Computed values

| Crystal | Space group | Theory | Result |
|---|---|---|---|
| Fe₂Li₂NpO₆ | #12 | r2SCAN+U | nearest neighbours (Li–O) 2.02 Å; nearest neighbours (Fe–O) 2.04 Å; nearest neighbours (Np–O) 2.07 Å |
| CuNbO₈P₂ | #11 | r2SCAN meta-GGA | elastic constant (C11) 96.4 GPa; elastic constant (C12) -6.0 GPa; elastic constant (C13) 36.1 GPa; elastic constant (C22) 120 GPa; elastic constant (C23) -6.3 GPa; elastic constant (C33) 92.8 GPa |
| AuRhTe₄ | #10 | r2SCAN+rVV10 | unscreened plasma energy of free electrons 2.12 eV; least unscreened plasma energy over polarisations 1.33 eV; lowest plasmon 18.17 eV; sunlight absorbed by an opaque piece 45 %; daylight through a 10 nm film 18 %; width of hyperbolic range 0.00 eV |
| Cs₆H₅I | #12 | r2SCAN+rVV10 | mean Bader charge (Cs) 0.77 e; mean Bader charge (H) -0.77 e; mean Bader charge (I) -0.80 e |
| CoHfPtZn | #216 | r2SCAN meta-GGA | mean Bader charge (Hf) 1.73 e; mean Bader charge (Co) -0.29 e; mean Bader charge (Pt) -1.69 e; mean Bader charge (Zn) 0.25 e |
| C₁₂H₁₂ClCuN₄O₄S₄ | #2 | r2SCAN+rVV10 shifted to the HSE06 gap | refractive index at long wavelengths 1.91; electronic permittivity 3.66; refractive index at 589 nm 2.01; birefringence at long wavelengths 0.198; birefringence at 589 nm 0.293; Abbe number 10 |
| vacancy-ordered double perovskite rubidium hexaiodopalladate(IV) | - | r2SCAN+rVV10 | interband ε2 (3 eV) 4.1; interband ε2 (5 eV) 0.02 |
| B₂Ru₅ScTa₂ | #65 | r2SCAN meta-GGA | electrons per atom (filled shells, Sc 3d) 1.8; band centre from the Fermi level (filled shells, Sc 3d) -2.02 eV; electrons per atom (filled shells, Ta 5d) 3.7; band centre from the Fermi level (filled shells, Ta 5d) -2.97 eV; electrons per atom (filled shells, Ru 4d) 7.3; band centre from the Fermi level (filled shells, Ru 4d) -2.77 eV |
| NpO₈PbSc₂ | #65 | r2SCAN meta-GGA | magnetic moment 0.00 μB/atom |
| CScSeY | #164 | r2SCAN meta-GGA | states at the Fermi level per eV per atom of its element (Y 4d) 0.038; states at the Fermi level per eV per atom of its element (Sc 3d) 0.019; states at the Fermi level per eV per atom of its element (C 2p) 0.010; states at the Fermi level per eV per atom of its element (Se 4p) 0.012 |
| AgPt₃Sr₂Zn₄ | #115 | r2SCAN meta-GGA | mean Bader basin volume (Sr) 18.3 Å³; mean Bader basin volume (Pt) 27.3 Å³; mean Bader basin volume (Ag) 20.8 Å³; mean Bader basin volume (Zn) 14.9 Å³ |
| LaGdO2 | R-3m | r2SCAN meta-GGA | largest spin moment within a sphere 6.86 μB |